First-principles data

formula	space group	case	functional	remark	formation energy [eV]
In3Ga2Al3As8	P222	neutral As-on-Al antisite (site 2 of 2), 32-atom cell, from the pure elements	DFT-HSE06	doubtful: it includes the strain energy of another functional's geometry	2.8
monoclinic Hf3ZrC3N	Cm, #8	neutral C monovacancy (site 3 of 6), 48-atom supercell, referenced to the pure elements	PET-MAD-S 1.6 (machine-learned potential)	-	2.1
monoclinic HfPt3S2Se6	Cm, #8	neutral native Hf interstitial, 24-atom supercell, referenced to the pure elements	optPBE-vdW	doubtful: it includes the strain energy of another functional's geometry	-1.5
triclinic Ta2Mo2C3 (tantalum molybdenum carbide)	P-1, #2	neutral Ta monovacancy, 28-atom supercell, referenced to the pure elements	DFT-PBEsol	-	3.8
rhombohedral In6ReO12 (indium rhenium oxide)	R-3, #148	neutral Cu interstitial, 38-atom supercell, referenced to the pure elements	DFT-PBEsol	-	2.6
triclinic Pb3CdSn2Se6 (lead cadmium tin selenide)	P1, #1	neutral Se monovacancy (next to 2 Cd, 2 Pb and 2 Sn), 24-atom supercell, referenced to the pure elements	PET-OMAD-S (machine-learned potential)	-	2.0
In3Al2N5	R-3m	neutral In vacancy (site 1 of 2), 40-atom cell, from the pure elements	r2SCAN+D3(BJ)-ATM	-	4.5
rhombohedral W4Mo3 intermetallic	R3m, #160	neutral W monovacancy (next to 1 Mo and 7 W), Mo-rich limit, 28-atom supercell	DFT-r2SCAN	-	3.7
trigonal Ti3Nb3Ge2Si	P31m, #157	neutral Nb-on-Ti antisite defect, 27-atom supercell, referenced to the pure elements	optB88-vdW	doubtful: it includes the strain energy of another functional's geometry	0.9
monoclinic CdHg3Zn2Te6 (cadmium mercury zinc telluride)	Pm, #6	neutral Hg monovacancy (site 2 of 3), 24-atom supercell, referenced to the pure elements	SCAN	doubtful: it includes the strain energy of another functional's geometry	1.6
rhombohedral Sc2SbS	R3m, #160	neutral Sc monovacancy (site 2 of 2), 28-atom supercell, referenced to the pure elements	DFT-PBEsol	-	2.5
orthorhombic TiNb2WAl12 intermetallic	Cmm2, #35	neutral Nb-on-Al antisite defect (next to 8 Al, 1 Nb, 1 Ti and 2 W), 48-atom supercell, referenced to the pure elements	BEEF-vdW	doubtful: it includes the strain energy of another functional's geometry	1.0